[DFT-PBEsol] Sr5RuO8 (Pbam): net magnetization = 0.14 μB/atom
[DFT-r2SCAN] LiHf2ZrSe6 (P-31m, trigonal): net magnetization = 0.00 μB/atom
[DFT-r2SCAN] Co5Al3Ge2 (R-3m, rhombohedral): net magnetization = 0.30 μB/atom
[DFT-HSE06] Ba4Zr3TiO12 (P4/mmm, tetragonal): net magnetization = 0.00 μB/atom
[DFT-r2SCAN] Be3In2Si6O18 (P6/mcc, hexagonal): net magnetization = 0.00 μB/atom
[r2SCAN+rVV10] Zn4In3Ge4Te12 (P3m1, trigonal): net magnetization = 0.00 μB/atom
[r2SCAN+rVV10] Sc2SiAs (Cmcm, orthorhombic): net magnetization = 0.00 μB/atom
[r2SCAN+U] CrNbMo2O10 (P4/n): net magnetization = 0.00 μB/atom
[DFT-r2SCAN] Ti5Re21Si3 (R3m, rhombohedral): net magnetization = 0.00 μB/atom
[DFT-PBEsol] Ta3Ir (Pm-3n, cubic): net magnetization = 0.00 μB/atom
[r2SCAN+rVV10] Sc18Sn4N17 (P-3m1): net magnetization = 0.00 μB/atom
[DFT-r2SCAN] CoFeN (P4mm, tetragonal) (remark: the magnetic order is undecided): net magnetization = 0.00 μB/atom
[r2SCAN+U] Ba16Y7PdMo8O48 (I4/mmm): net magnetization = 0.09 μB/atom
[r2SCAN+rVV10] Hf10Ta2Be4HgSi8Te4 (C2/m, monoclinic): net magnetization = 0.00 μB/atom
[DFT-r2SCAN] KIrO2 (P63/mmc, hexagonal): net magnetization = 0.00 μB/atom
[r2SCAN+D4] AsPSe3 (P21/c, monoclinic): net magnetization = 0.00 μB/atom
[DFT-r2SCAN] ScAlWO6 (P-31c, trigonal): net magnetization = 0.00 μB/atom
[DFT-r2SCAN] MgSi2O5 (Pbcn, orthorhombic): net magnetization = 0.00 μB/atom
[DFT-PBEsol] Ca2IrTaO6 (P21/c): net magnetization = 0.00 μB/atom
[DFT-r2SCAN] LiSc3Al2 (Fd-3m, cubic) (remark: the magnetic order is undecided): net magnetization = 0.12 μB/atom
[DFT-r2SCAN] RhIr2 (P-3m1, trigonal): net magnetization = 0.00 μB/atom
[DFT-r2SCAN] Li7Hf14N18 (P-3, trigonal): net magnetization = 0.00 μB/atom
[r2SCANh] Ag16PbCd8Ge7S32 (P1, triclinic): net magnetization = 0.00 μB/atom
[DFT-r2SCAN] ScZr5N4 (C2/m): net magnetization = 0.00 μB/atom
[DFT-r2SCAN] Sn2Ge5Si (C2/m, monoclinic): net magnetization = 0.00 μB/atom
[DFT-r2SCAN] La3GeN (Pm-3m): net magnetization = 0.00 μB/atom
[DFT-r2SCAN] CsTeOF5 (P1, triclinic): net magnetization = 0.00 μB/atom
[DFT-r2SCAN] Co2NiSi6 (Immm, orthorhombic): net magnetization = 0.00 μB/atom
[DFT-HSE06] Ag2ZnSiO4 (Pc, monoclinic): net magnetization = 0.00 μB/atom
[DFT-r2SCAN] KPt5Ge2 (I4/mcm, tetragonal): net magnetization = 0.00 μB/atom
[r2SCAN+rVV10] La2Th (P-3m1): net magnetization = 0.00 μB/atom
[DFT-r2SCAN] hexagonal Laves phase HfAl2: net magnetization = 0.00 μB/atom